With DD-PBE0 on HSE06 geometries, we obtain for a Cd atom occupying an Al lattice site (Cd_Al) in w-aluminium nitride (charge +1, spin 1, about C1 symmetry, nucleus: N with 3 Al at 1.89 to 1.92 Å and 1 Cd at 2.20 Å, with the most spin, mean of 2 alike) a ¹⁴N Fermi contact hyperfine constant of 6.49 MHz, a nitrogen-14 anisotropic hyperfine parameter (A∥ − a)/2 of 12.9 MHz, an e²Qq/h (¹⁴N) of 5.04 MHz and a ∫(ρ↑ − ρ↓) dV over the atom's Voronoi cell of 0.545 electrons.
With DD-PBE0 on HSE06 geometries, we obtain for a complex of a B atom occupying a Si lattice site and a Si-on-N antisite defect (B_Si–Si_N) in β-trisilicon tetranitride (charge +1, spin 1/2, on the N site with 3 Si at a mean 1.73 Å, about C1 symmetry, nucleus: N with 1 B at 1.55 Å and 2 Si at 1.74 to 1.75 Å, 2.54 Å from the atom with the most spin) a ¹⁴N Fermi contact hyperfine constant of 21.9 MHz, a nitrogen-14 anisotropic hyperfine parameter (A∥ − a)/2 of 6.32 MHz, an e²Qq/h (¹⁴N) of -2.00 MHz and a ∫(ρ↑ − ρ↓) dV over the atom's Voronoi cell of 0.120 electrons.
Calculations on an Ag atom occupying a Ga lattice site (Ag_Ga) in wurtzite gallium mononitride (charge -1, spin 1/2, about C3v symmetry, nucleus: N with 3 Ga at 1.92 to 1.93 Å and 1 Ag at 2.14 Å, with the most spin) with HSE yield a ¹⁴N Fermi contact hyperfine constant of 32.0 MHz, a nitrogen-14 anisotropic hyperfine parameter (A∥ − a)/2 of 20.1 MHz, an e²Qq/h (¹⁴N) of 2.22 MHz, an EFG asymmetry (V_xx − V_yy)/V_zz of 0.00, a ∫(ρ↑ − ρ↓) dV over the atom's Voronoi cell of 0.403 electrons and an integrated s spin density inside the atomic PAW sphere of 0.016 electrons.
Calculations on a complex of a C atom occupying a N lattice site and a B vacancy defect (C_N–Vac_B) in cubic boron nitride (F4̄3m, no. 216) (charge 0, spin 1, about C3v symmetry, nucleus: N with 4 B at 1.56 to 1.58 Å, 2.47 Å from the atom with the most spin, mean of 3 alike) with r2SCAN on HSE06 geometries (remark: in a test radical the isotropic part was over 25% off the all-electron value) yield a ¹⁴N Fermi contact hyperfine constant of 3.24 MHz and a nitrogen-14 anisotropic hyperfine parameter (A∥ − a)/2 of 1.19 MHz.